Calculated properties

Crystal & Case & Method & Remark & log10 of the rate constant from the adsorbed state in s⁻¹ at 250 °C \\
\hline
clean (110) facet of W & reaction [C2H3O2]* + Hf(OtBu)4 → OtBu* + [C2H3O2]Hf(OtBu)3* (Hf(OtBu)4 = tetrakis(tert-butoxo)hafnium) at a full inhibitor layer of acetic acid (bound by AcOH → C2H3O2* + ½ H2; 7.4 per nm²), 1.48 nm² cell, gas at 10 Pa & transition-state theory on optB88-vdW//r2SCAN+rVV10 & not checked against measurements; a surface atom is drawn up, over an unknown barrier; from a constrained structure, not a true saddle; with estimated vibrations & -67.2 \\
amorphous SiO2 with 4.1 OH per nm² & reaction Ru(PhEt)(Et-chd) → Ru(PhEt)* + Et-chd (Ru(PhEt)(Et-chd) = (1-ethyl-1,4-cyclohexadiene)(ethylbenzene)ruthenium) at a full inhibitor layer of trimethoxy(propyl)silane (bound by Si(nPr)(OMe)3 + H* → SiC5H13O2* + CH4O; 2.8 per nm²), 1.45 nm² cell, gas at 10 Pa & transition-state theory on optB88-vdW//r2SCAN+rVV10 & not checked against measurements; crowded by its periodic images; from a constrained structure, not a true saddle; one patch of a glass that a learned potential made; the slab has a lower form; with estimated vibrations & -43.8 \\
m-ZrO2(-111) hydroxylated with 4.5 bridging OH nm⁻² & reaction O-[C4H12NSi]* + HfCl4 → O-HfCl3* + [C4H12NSi]Cl* at a full inhibitor layer of bis(dimethylamino)dimethylsilane (bound by SiMe2(NMe2)2 + H* → SiC4H12N* + C2H7N; 2.3 per nm²), less one molecule per cell,, 1.33 nm² cell, gas at 10 Pa & transition-state theory on HSE06-D3(BJ)//r2SCAN+rVV10 & not checked against measurements; with estimated vibrations & -11.5 \\
amorphous MoO3, OH coverage 4.1 nm⁻² (native MoOx model) & reaction O-H* + HfCl4 → O-HfCl3* + HCl at a full inhibitor layer of 3-hexyne (bound by hexyne + H* → C6H11*; 2.7 per nm²), 1.46 nm² cell, gas at 10 Pa & transition-state theory on rev-vdW-DF2//r2SCAN+rVV10 & not checked against measurements; from a constrained structure, not a true saddle; one patch of a glass that a learned potential made; the products lie above the transition state; with estimated vibrations & 5.3 \\
amorphous Al2O3 with 7.2×10¹⁴ OH/cm² & reaction Mo(CO)6 → Mo(CO)5* + CO at a full inhibitor layer of pivalic acid (bound by tBuCOOH + OH* → C5H9O2* + H2O; 3.6 per nm²), 1.11 nm² cell, gas at 10 Pa & transition-state theory on rev-vdW-DF2//r2SCAN+rVV10 & not checked against measurements; from a constrained structure, not a true saddle; one patch of a glass that a learned potential made; the slab has a lower form; with estimated vibrations & -47.2 \\
bare C54-TiSi2(001) & reaction RuCpEt(CO)2 → Ru(C5H5)(CO)2* + Et* (RuCpEt(CO)2 = dicarbonyl(cyclopentadienyl)(ethyl)ruthenium), 1.57 nm² cell, gas at 10 Pa & transition-state theory on optB88-vdW//r2SCAN+rVV10 & r2SCAN+rVV10 missed its lab check on sticking probabilities; a higher saddle may lie on the way; includes a rearrangement of the surface; the adsorbed molecule has a nearly broken bond; the slab has a lower form; with estimated vibrations & 2.4 \\
clean (0001) facet of Ru & reaction Hf(NMe2)4 → Hf(NMe2)3* + NMe2* (Hf(NMe2)4 = tetrakis(dimethylamido)hafnium) at a full inhibitor layer of aniline (bound by aniline → C6H6N* + ½ H2; 1.9 per nm²), 1.57 nm² cell, gas at 10 Pa & transition-state theory on rev-vdW-DF2//r2SCAN+rVV10 & not checked against measurements; from a constrained structure, not a true saddle; with estimated vibrations & -2.1 \\
amorphous InGaZnO4 with 6.9×10¹⁴ OH/cm² & reaction O-[C3H9Si]* + Ru(EtCp)2 → O-Ru(EtCp)* + [C3H9Si]EtCp (Ru(EtCp)2 = bis(ethylcyclopentadienyl)ruthenium) at a full inhibitor layer of (dimethylamino)trimethylsilane (bound by SiMe3(NMe2) + H* → SiC3H9* + C2H7N; 3.4 per nm²), less one molecule per cell,, 1.16 nm² cell, gas at 10 Pa & transition-state theory on optB88-vdW//r2SCAN+rVV10 & not checked against measurements; from a constrained structure, not a true saddle; one patch of a glass that a learned potential made; the slab has a lower form; with estimated vibrations & -42.3 \\
a-Si3N4 with 4.3 NH2/nm² and 4.3 NH/nm² & reaction Mo(CO)6 → MoC6O6(NH2)* (in which the surface's Si-N bond parts, with what it took from the surface in brackets) at a full inhibitor layer of butanal (bound by butanal → C4H8O*; 0.9 per nm²), 1.16 nm² cell, gas at 10 Pa & transition-state theory on ωB97M-V//r2SCAN+rVV10 & not checked against measurements; from a constrained structure, not a true saddle; its edge-sharing tetrahedra may be unusually reactive; one patch of a glass that a learned potential made; the slab has a lower form; with estimated vibrations & -5.6 \\
clean (111) facet of Cu & reaction [C4H9S]* + Ru(dmbd)(CO)3 → [C4H9S]Ru(dmbd)(CO)2* + CO (Ru(dmbd)(CO)3 = tricarbonyl(2,3-dimethylbutadiene)ruthenium) at a full inhibitor layer of butanethiol (bound by BuSH → C4H9S* + ½ H2; 6.1 per nm²), less one molecule per cell,, 1.48 nm² cell, gas at 10 Pa & transition-state theory on optB88-vdW//r2SCAN+rVV10 & not checked against measurements; a higher saddle may lie on the way; a spectator ligand has slipped on or left its metal; with estimated vibrations & -24.4 \\
Si(100)-(2×1) with Cl-Si-Si-Cl surface dimers (one Cl per dimer atom) & reaction Si2H6 → SiH2(SiH3)* + H* (opening one of the surface's Si-Si bonds), 1.18 nm² cell, gas at 10 Pa & transition-state theory on ωB97M-V//r2SCAN+rVV10 & r2SCAN+rVV10 missed its lab check on sticking probabilities; a higher saddle may lie on the way; a lower, reacted state exists; with estimated vibrations & -11.0 \\
amorphous TiO2 with 4.1×10¹⁴ OH/cm² & reaction O-H* + Ru(EtCp)2 → O-Ru(EtCp)* + EtCpH (Ru(EtCp)2 = bis(ethylcyclopentadienyl)ruthenium) at a full inhibitor layer of butanethiol (bound by BuSH + OH* → C4H9S* + H2O; 2.7 per nm²), 1.46 nm² cell, gas at 10 Pa & transition-state theory on HSE06-D3(BJ)//r2SCAN+rVV10 & not checked against measurements; an unconfirmed saddle; one patch of a glass that a learned potential made; with estimated vibrations & -12.9 \\
amorphous HfO2 with 6.7×10¹⁴ OH/cm² & reaction O-[C5H13O2Si]* + Hf(MeCp)2Me(OMe) → O-Hf(MeCp)2(OMe)* + [C5H13O2Si]Me* (Hf(MeCp)2Me(OMe) = methoxo(methyl)bis(methylcyclopentadienyl)hafnium) at a full inhibitor layer of trimethoxy(propyl)silane (bound by Si(nPr)(OMe)3 + H* → SiC5H13O2* + CH4O; 2.5 per nm²), less one molecule per cell,, 1.19 nm² cell, gas at 10 Pa & transition-state theory on HSE06-D3(BJ)//r2SCAN+rVV10 & not checked against measurements; a spectator ligand has slipped on or left its metal; an unconfirmed saddle; one patch of a glass that a learned potential made; with estimated vibrations & -10.4 \\
clean (110) facet of Mo & reaction OctSH → C8H17S* + H* (by C-H scission; OctSH = 1-octanethiol), 1.54 nm² cell, gas at 10 Pa & transition-state theory on optB88-vdW//r2SCAN+rVV10 & r2SCAN+rVV10 missed its lab check on sticking probabilities; with estimated vibrations & 5.0 \\
amorphous Ta2O5 with 4.7 OH per nm² & reaction C5H13O2Si* + H2O → C5H14O3Si + H* at a full inhibitor layer of trimethoxy(propyl)silane (bound by Si(nPr)(OMe)3 + H* → SiC5H13O2* + CH4O; 1.6 per nm²), 1.27 nm² cell, gas at 10 Pa & transition-state theory on HSE06-D3(BJ)//r2SCAN+rVV10 & r2SCAN+rVV10 missed its lab check on layers' densities and losses; one patch of a glass that a learned potential made; other bonds change too; the slab has a lower form; with estimated vibrations & -12.7 \\
Cu2O(100) with 5.6 bridging OH per nm² (a model of copper's native oxide) & reaction O-[C4H12NSi]* + Ru(EtCp)2 → O-Ru(EtCp)* + [C4H12NSi]EtCp (Ru(EtCp)2 = bis(ethylcyclopentadienyl)ruthenium) at a full inhibitor layer of bis(dimethylamino)dimethylsilane (bound by SiMe2(NMe2)2 + H* → SiC4H12N* + C2H7N; 1.4 per nm²), less one molecule per cell,, 1.43 nm² cell, gas at 10 Pa & transition-state theory on optB88-vdW//r2SCAN+rVV10 & not checked against measurements; from a constrained structure, not a true saddle; with estimated vibrations & -31.4 \\